The band of the antisymmetric deformation of CH3 bonded to C (the higher in wavenumber of 2 such; 3 modes per cell) at the reacting site after the step ZnEt2 → ZnEt* + Et* on bare Rh(111) (1.0 nm² cell) was studied in r²SCAN+rVV10 (remark: not checked against measurements; the product may have lower forms), where its infrared intensity (per cell, field normal to the surface) equals 0.5 km/mol.

Within r²SCAN + T-matrix and Boltzmann transport, Zr_Al in AlSb (1×10²⁰ cm⁻³ of defects in the +1 charge state, neglecting phonon-carrier scattering) (remark: this method missed its lab check on dopants that give free carriers; the defect's scattering is probably a little low) is found to have a reduction of the lattice thermal conductivity at 300 K of 65 % and an added thermal resistivity at 300 K of 29 m K/kW.

Within r²SCAN on r²SCAN+rVV10 geometries, 2H-MoS2:Cl (P63/mmc, [Cl] = 7.7×10²⁰ cm⁻³, 2.08% of S sites) (bulk vdW solid, neutral dopant array, undoped-host lattice parameters from r2SCAN+rVV10, site point group m, SOC off) (remark: not checked against measurements) is found to have a theoretical band gap of the undoped host of 1.030 eV.

Within HSE06+D3(BJ)//r²SCAN+rVV10, a cluster of 4 Re atoms on a MoS2 monolayer (unreacted on the surface) (remark: the same calculation in r2SCAN+rVV10 missed its lab check; rests on an intact structure that is metastable against reacting with the surface) is found to have an energy of the heaped or upright form less the flat-lying form of -1.58 eV.

H2F3⁻-induced splitting of Si(CH3)(NH2)2-NHSiH3 (SiCN model cluster) at its Si–N bond under aqueous conditions (3 additional explicit H₂O, etchant at 1 mol L⁻¹, associative reaction path) was studied in ωB97M-V/SMD//B3LYP-D4 (remark: this method missed its lab check; probably overstates the barrier, as another protonated group would leave first; ωB97M-V's Si-N barriers are far below those from measured etch rates), where its Gibbs energy barrier at 25 °C (largest rise from the reactants or any minimum reached first) equals 35.5 kJ/mol and its log10 of the Eyring rate per bond in s⁻¹ (25 °C, 1 mol/L of etchant) equals 6.6.

A Ga atom (bonded to 4 O; 3.16 Å from the defect) at an O vacancy (charge 0; the missing O was bonded to 1 Ga and 3 Zn; nearest metals Zn at 1.6 Å, Ga at 1.6 Å, Zn at 2.4 Å, Zn at 2.4 Å and Ga at 3.2 Å) in non-crystalline Ga-Zn oxide of metal composition Ga:Zn = 1:5 was studied in r2SCAN (remark: such values missed their lab check; a learned potential made the glass), where its quadrupole coupling C_Q of ⁷¹Ga equals 15.1 MHz and its field-gradient asymmetry η equals 0.29.

Within rev-vdW-DF2, the reaction Ti(CH3)2(Cp)* → Ti(CH3)2* + (Cp)* on Si/Ti-terminated Ti5Si3(0001) (remark: the saddle has no imaginary mode on a rigid slab; the program warned about an electronic state; the barrier may be far too high, as the path may not begin at the reactant's lowest pose; an earlier saddle may be higher) is found to have a Ti-C distance in the transition state (breaking bond) of 2.93 Å, a net Bader charge on the adsorbate in the transition state of -1.13 e and a zero-point correction to the forward barrier of 0.00 eV.

wurtzite ZnO alloyed with Ca at 8.33% of the cation sites (film orientation (0001), +2% biaxial strain, single quasi-random Zn44Ca4O48 supercell, lowest unconstrained path located for switching 48 formula units) was studied in HSE06 on r²SCAN+rVV10 geometries, where its theoretical band gap (at the transition state) equals 2.82 eV.

Br(ads) on Mo(321) predosed with Br to 6.3 atoms per nm² (A = 1.11 nm²) was studied in optB88-vdW//rev-vdW-DF2 (remark: the same calculation in rev-vdW-DF2 missed its lab check on clean surfaces), where its adsorption energy (negative if bound) equals -3.25 eV and its change in adsorption energy from the clean surface (positive if weaker) equals 0.99 eV.

Within HSE06 ΔSCF on r²SCAN geometries, a hydroxyl's O at interstitial H (charge -1; with two electrons trapped on metals) in amorphous Ga-Zn oxide (Ga:Zn = 5:1) (remark: a learned potential made the glass; some sites may ionize in a larger cell; some sites aren't minima in HSE06; most sites include a lasting rearrangement of the glass) is found to have a scatter (1σ) of the core-level O 1s binding-energy shift (over 36 sites) of 0.48 eV.

Cu_Pt in Al2Pt (Fm-3m) (rich limits from the elemental reference phases or the onset of spontaneous vacancy formation, neglecting secondary compound phases) was studied in r2SCAN (remark: not checked against measurements), where its solution energy (Pt-rich, Cu from bulk Cu) equals 2.27 eV and its solution energy (Al-rich, Cu from bulk Cu) equals -0.63 eV.

Within r²SCAN+rVV10, the band of the symmetric N-H stretch of hydrogen-bonded NH2 bonded to Si (one mode per cell) at the reacting site after the step Ru(dmbd)(CO)3 → Ru(dmbd)(CO)2* + CO (dmbd = 2,3-dimethylbutadiene) on β-Si3N4(0001) with 6.0 NH2 and 6.0 NH per nm² (1.5 nm² cell) (remark: not checked against measurements; the product may have lower forms) is found to have an infrared intensity (per cell, field normal to the surface) of 19 km/mol.

Within optB88-vdW//rev-vdW-DF2, the reaction Ru(C2H5)Cp(CO)2* + O* → Ru(CH3CH)Cp(CO)2* + OH* on Ru(10-11) (remark: this method puts whole depositions too far uphill; an adsorbate's ring lies on the surface, and has nearly left its metal) is found to have a reaction energy (each species adsorbed separately) of -0.59 eV.

An In atom (bonded to 6 O; 2.83 Å from the defect) at interstitial H (charge +1; as a hydroxyl; nearest metals Ga at 2.4 Å, Ga at 2.6 Å, In at 2.8 Å, In at 3.1 Å and Zn at 3.3 Å) in low-density amorphous InGaZnO4 (5.24 g/cm³) was studied in r2SCAN (remark: not checked against measurements; a learned potential made the glass; includes a lasting rearrangement of the glass; without the cell's charged background, about 0.2 eV higher per unit of positive charge; with the core hole its sign may differ), where its initial-state In 1s binding-energy shift (relative to its element's mean in the defect-free film) equals -0.09 eV and its initial-state In 1s binding-energy shift (relative to the same atom without the defect) equals 0.13 eV.

Tungsten replacing carbon at the Shockley partial of 30° character in C (Fd-3m) (Burgers vector 1/6⟨112⟩, line along ⟨110⟩, glide plane (111), core structure: glide set, with its core atoms paired along the line, one defect per 10.1 Å of line) was studied in HSE06 on r²SCAN geometries (remark: the same calculation in r2SCAN missed its lab check in Si), where its binding energy to the dislocation (positive if they attract, Fermi level at mid-gap, charge -2 at the core and 0 in the bulk) equals 4.62 eV, its binding energy to the dislocation (positive if they attract, charge +2) equals 4.25 eV, its binding energy to the dislocation (positive if they attract, charge +1) equals 3.98 eV and its binding energy to the dislocation (positive if they attract, charge 0) equals 3.46 eV.

Within rev-vdW-DF2, an ordered monolayer of the carboxylic acid C12H22O2 (R-COOH → RCOO* + H*, R = undec-10-enyl, H* on a surface anion) on pristine (110) surface of rutile TiO2 (5.23 molecules per square nanometre, with 2 in the computational cell) (remark: not checked against measurements; sensitive to the slab's thickness; not every molecule is bonded to the surface; protons moved, so the layer isn't quite the equation's product) is found to have a reaction energy per molecule (from the uncoated surface and the gas, negative if favourable) of -2.12 eV and a reaction energy per area (from the uncoated surface and the gas, negative if favourable) of -11.1 eV/nm².

Tc on Ti's site in tetragonal SrTiO3 (I4/mcm) (charge +2, spin 1/2, about C1 symmetry, nucleus: Tc with 6 O at 1.82 to 1.98 Å, part of the defect and with the most spin) was studied in r²SCAN on HSE06 geometries (remark: transition-metal guests' couplings missed their lab check; some of the distortion may be the host's own; the orbital term is left out, and may be large), where its axial ⁹⁹Tc hyperfine coupling b (A∥ = a + 2b) equals -118 MHz.

NbF5 adsorbed on the Si-terminated NbSi2(10-12) surface pre-covered by 7.8 Cl nm⁻² (A = 1.53 nm²) was studied in optB88-vdW//rev-vdW-DF2 (remark: the same calculation in rev-vdW-DF2 missed its lab check on clean surfaces; the surface itself rearranges; the layer rearranges into a lower form than its reference; the layer has a lower arrangement that the search missed), where its adsorption energy (negative if bound) equals -0.64 eV.

The complex formed by a C vacancy and vanadium on the Si site in 4H-SiC (P63mc) (4H polytype, charge -2, spin 1/2, on the hexagonal site of C and the quasi-cubic site of Si, about Cs symmetry, nucleus: C with 4 Si at 1.88 to 1.91 Å, 2.85 Å from the atom with the most spin) was studied in HSE06, where its principal ¹³C hyperfine value (smallest in size) equals -12.1 MHz, its principal ¹³C hyperfine value (middle in size) equals -12.4 MHz, its principal ¹³C hyperfine value (largest in size) equals -14.6 MHz and its core-polarization part of the isotropic ¹³C hyperfine coupling equals 0.94 MHz.

Within rev-vdW-DF2, Mn diffusion along the coincidence interface of Cu(111) with two sheets of graphene (12:13 surface unit cell match, twist angle 16.1°, graphene strain -1.5% and -1.5%) (remark: the same calculation in r2SCAN missed its lab check; an idealized interface) is found to have a migration barrier of the pair of substitutional Mn and a vacancy on Cu sites (along [-101]) of 0.69 eV, a migration barrier of the pair of substitutional Mn and a vacancy on Cu sites (along [1-21]) of 0.69 eV, a migration barrier of the Mn interstitial or interstitialcy (along [-101]) of 0.25 eV and a migration barrier of the Mn interstitial or interstitialcy (along [1-21]) of 0.25 eV.

Within rev-vdW-DF2, the reaction SiH2Cl2* → SiHCl2* + H* on Ru/Si-terminated CsCl-type RuSi(110) precovered with 7.2 Cl per nm² (0.97 nm² cell) (remark: this method missed its lab check on clean surfaces' barriers; the layer rearranges into a higher form than its reference, and a lower one may exist; the surface itself rearranges) is found to have an activation barrier from the adsorbed reactant of 0.36 eV.

the decomposition of surface-bound IrCl3 to surface-bound IrCl2 and Cl on Ir(111) with 4.8 coadsorbed C2H5 per nm² (A = 1.03 nm²) was studied in optB88-vdW//rev-vdW-DF2 (remark: the same calculation in rev-vdW-DF2 missed its lab check on clean surfaces' barriers; the layer rearranges into a higher form than its reference, and a lower one may exist), where its activation barrier from the adsorbed reactant equals 0.33 eV, its energy of the transition state relative to the gas-phase reactant equals -3.19 eV and its energy of the transition state less that on the clean surface, both relative to the gas equals 1.02 eV.

Substitutional Co on the Ta site at the 1/2⟨111⟩ edge dislocation in Ta (Im-3m) (b = 1/2⟨111⟩, ξ ∥ ⟨112⟩, (110) glide plane, defect repeated periodically every 8.0 Å along the line) was studied in PBEsol, where its distance from Co to its nearest atom (at the core) equals 2.42 Å, its Löwdin charge of Co (at the core) equals 0.41 e, its distance of its best site from the core's centre equals 0.9 Å and its excess Voronoi volume of its best site in the clean core equals -2.7 %.

An In atom (bonded to 5 O; 3.21 Å from the defect) at interstitial H (charge +1; as a hydroxyl; nearest metals Zn at 2.5 Å, In at 2.6 Å, In at 2.7 Å, Zn at 2.9 Å and In at 3.1 Å) in In-Ga-Zn oxide (amorphous, 2:1:2 metal atomic ratio) was studied in HSE06 on r²SCAN geometries (remark: such values missed their lab check, which had only other elements; a learned potential made the glass), where its quadrupole coupling C_Q of ¹¹⁵In equals 260 MHz.